First-principles data

| Crystal | Case | Functional | Remark | Lattice constant a [Å] | Lattice constant c [Å] |
|---|---|---|---|---|---|
| wurtzite Al0.67Sc0.33N doped with 16.7% Gd on the cation sites | stress-free, one quasi-random Al24Sc16Gd8N48 cell | HSE06 | not checked against measurements | 3.404 | 5.067 |